DFT results

compound & space group & theory & net magnetization [μ_B/atom] \\
\hline
Zn2PtCa & Cmcm, orthorhombic & r²SCAN & 0.00 \\